Calculated properties

Crystal; Case; Theory; Remark; Result
a-Ga-Zn-O (cation ratio Ga:Zn = 5:1); "O atom (bonded to 2 Ga and 1 Zn; 3.04 Å from the defect) at an O vacancy with one H 2.1 Å away (charge -1; as H on metal; the missing O was bonded to 3 Ga; the metals nearest to the vacant site are Ga at 1.5 Å, Ga at 1.7 Å, Ga at 2.5 Å, Ga at 3.5 Å and Zn at 3.5 Å)"; DFT-r2SCAN; "such values missed their lab check; a learned potential made the glass; metals trap two of the electrons"; "¹⁷O quadrupolar coupling constant C_Q 4.62 MHz; electric field gradient asymmetry parameter 0.42"
amorphous In-Ga-Zn oxide (In:Ga:Zn = 1:4:1); O atom (bonded to 1 In and 3 Ga at 1.86 to 2.55 Å), defect-free, quenched sample 5; LAK on r2SCAN geometries; "such values missed their lab check; a learned potential made the glass"; ¹⁷O quadrupolar coupling constant C_Q 3.69 MHz
a-In-Ga-O (cation ratio In:Ga = 2:1); "O atom (bonded to 2 In and 2 Ga; 2.93 Å from the defect) at an O vacancy holding two H (charge +2; as one H on metal and a hydroxyl; the missing O was bonded to 2 In and 2 Ga; nearest metals Ga at 1.9 Å, In at 2.2 Å, In at 2.3 Å, Ga at 3.3 Å and Ga at 3.5 Å)"; HSE06 on r2SCAN geometries; "such values missed their lab check; a learned potential made the glass"; ¹⁷O quadrupolar coupling constant C_Q 1.75 MHz
amorphous indium gallium zinc oxide with an atomic ratio of In:Ga:Zn = 4:1:1; "O atom (bonded to 3 In and 1 Zn; 3.98 Å from the defect) at interstitial H (charge +1; as a hydroxyl; nearest metals In at 2.5 Å, Zn at 2.5 Å, In at 2.6 Å, In at 2.8 Å and In at 3.0 Å)"; LAK on r2SCAN geometries; "such values missed their lab check; a learned potential made the glass"; ¹⁷O quadrupolar coupling constant C_Q -2.78 MHz
a-In-Ga-O (cation ratio In:Ga = 1:1); "O atom (bonded to 3 In and 1 Ga; 3.44 Å from the defect) at interstitial H (charge -1; as a hydroxyl; nearest metals Ga at 2.4 Å, In at 2.5 Å, In at 2.6 Å, Ga at 3.1 Å and In at 3.2 Å)"; DFT-r2SCAN; "such values missed their lab check; a learned potential made the glass; metals trap two of the electrons, and in HSE06 such forms are almost never as stable as charge +1; includes a lasting rearrangement of the glass"; "¹⁷O quadrupolar coupling constant C_Q -2.23 MHz; electric field gradient asymmetry parameter 0.43"
amorphous Ga-Zn oxide (Ga:Zn = 1:2); "O atom (bonded to 2 Ga and 1 Zn; 2.88 Å from the defect) at an O vacancy (charge +2; the missing O was bonded to 2 Ga and 2 Zn; nearest metals Zn at 2.1 Å, Ga at 2.5 Å, Ga at 2.6 Å, Ga at 2.6 Å and Zn at 2.7 Å)"; DFT-r2SCAN; "such values missed their lab check; a learned potential made the glass"; "¹⁷O quadrupolar coupling constant C_Q 4.56 MHz; electric field gradient asymmetry parameter 0.22"
a-Ga-Zn-O (cation ratio Ga:Zn = 1:1); "O atom (bonded to 2 Ga and 1 Zn; 2.45 Å from the defect) at an O vacancy holding two H (charge +2; as one H on metal and a hydroxyl; the missing O was bonded to 2 Ga and 1 Zn; nearest metals Ga at 1.7 Å, Ga at 1.9 Å, Zn at 2.3 Å, Zn at 2.7 Å and Ga at 3.4 Å)"; HSE06 on r2SCAN geometries; "such values missed their lab check; a learned potential made the glass"; ¹⁷O quadrupolar coupling constant C_Q 4.90 MHz
amorphous indium gallium zinc oxide with an atomic ratio of In:Ga:Zn = 1:2:1; O atom (bonded to 1 In and 2 Ga at 1.84 to 2.26 Å), defect-free quenched configuration #5; LAK on r2SCAN geometries; "such values missed their lab check; a learned potential made the glass"; ¹⁷O quadrupolar coupling constant C_Q 5.59 MHz
a-Ga-Zn-O (cation ratio Ga:Zn = 2:1); "O atom (bonded to 3 Ga; 2.52 Å from the defect) at interstitial H (charge -1; as H on metal; nearest metals Zn at 1.7 Å, Ga at 1.7 Å, Ga at 2.8 Å, Ga at 3.0 Å and Ga at 3.4 Å)"; HSE06 on r2SCAN geometries; "such values missed their lab check; a learned potential made the glass; usually not the lowest form at this charge"; ¹⁷O quadrupolar coupling constant C_Q 4.40 MHz
amorphous indium gallium zinc oxide with an atomic ratio of In:Ga:Zn = 5:1:3; "O atom (bonded to 3 In and 1 Zn; 3.27 Å from the defect) at interstitial H (charge -1; as a hydroxyl; nearest metals In at 2.3 Å, Zn at 2.5 Å, In at 2.5 Å, In at 2.7 Å and Zn at 3.0 Å)"; LAK on r2SCAN geometries; "such values missed their lab check; a learned potential made the glass; metals trap two of the electrons, and in HSE06 such forms are almost never as stable as charge +1; includes a lasting rearrangement of the glass"; ¹⁷O quadrupolar coupling constant C_Q -0.65 MHz
am-Ga2O3; "O atom (bonded to 3 Ga; 3.42 Å from the defect) at an O vacancy (charge +2; the missing O was bonded to 3 Ga; nearest metals Ga at 2.3 Å, Ga at 2.3 Å, Ga at 2.5 Å, Ga at 3.1 Å and Ga at 3.1 Å)"; DFT-r2SCAN; "such values missed their lab check; a learned potential made the glass"; "¹⁷O quadrupolar coupling constant C_Q 5.97 MHz; electric field gradient asymmetry parameter 0.34"
amorphous In-Ga oxide (In:Ga = 1:5); "O atom (bonded to 1 In and 2 Ga; 3.23 Å from the defect) at interstitial H (charge -1; as a hydroxyl; nearest metals Ga at 2.6 Å, Ga at 2.6 Å, Ga at 2.8 Å, Ga at 2.8 Å and In at 3.0 Å)"; LAK on r2SCAN geometries; "such values missed their lab check; a learned potential made the glass; the structure isn't a minimum in HSE06; metals trap two of the electrons, and in HSE06 such forms are almost never as stable as charge +1; includes a lasting rearrangement of the glass"; ¹⁷O quadrupolar coupling constant C_Q 1.85 MHz
amorphous indium gallium zinc oxide with an atomic ratio of In:Ga:Zn = 2:3:1; O atom (bonded to 2 In and 1 Ga at 1.93 to 2.08 Å), defect-free quenched configuration #8; LAK on r2SCAN geometries; "such values missed their lab check; a learned potential made the glass"; ¹⁷O quadrupolar coupling constant C_Q -4.79 MHz
a-InGaZnO4 (low density, 5.53 g/cc); "O atom (bonded to 2 In and 2 Ga; 3.28 Å from the defect) at an O vacancy with one H 2.6 Å away (charge -1; as H on metal; the missing O was bonded to 2 In and 1 Zn; the metals nearest to the vacant site are In at 1.5 Å, In at 1.9 Å, Zn at 3.3 Å, Zn at 3.4 Å and Zn at 3.5 Å)"; LAK on r2SCAN geometries; "such values missed their lab check; a learned potential made the glass; the structure isn't a minimum in HSE06; metals trap two of the electrons, and in HSE06 such forms are almost never as stable as charge +1"; ¹⁷O quadrupolar coupling constant C_Q 2.20 MHz
amorphous In-Ga-Zn oxide (In:Ga:Zn = 3:1:1); "O atom (bonded to 2 In and 1 Ga; 3.75 Å from the defect) at an O vacancy (charge 0; the missing O was bonded to 2 In and 2 Zn; nearest metals Zn at 1.6 Å, Zn at 1.8 Å, In at 1.8 Å, In at 2.5 Å and Zn at 3.7 Å)"; DFT-r2SCAN; "such values missed their lab check; a learned potential made the glass"; "¹⁷O quadrupolar coupling constant C_Q 4.74 MHz; electric field gradient asymmetry parameter 0.57"
a-In-Zn-O (cation ratio In:Zn = 1:2); "O atom (bonded to 4 Zn; 3.60 Å from the defect) at interstitial H (charge -1; as a hydroxyl; nearest metals In at 2.4 Å, Zn at 2.5 Å, Zn at 2.5 Å, In at 2.6 Å and Zn at 3.4 Å)"; DFT-r2SCAN; "such values missed their lab check; a learned potential made the glass; it may ionize in a larger cell; metals trap two of the electrons, and in HSE06 such forms are almost never as stable as charge +1"; "¹⁷O quadrupolar coupling constant C_Q 2.66 MHz; electric field gradient asymmetry parameter 0.81"